First-principles data

Q: What does r2SCAN give for fcc Pd (element: N)?
A: The mean binding energy of nitrogen atoms in the host's interstices is -1.82 eV, the ΔV/V0 on N insertion is 60.0 %, the energy above competing phases after full N insertion is 916 meV per atom and the absolute value of the volume change per inserted nitrogen atom is 8.99 Å³.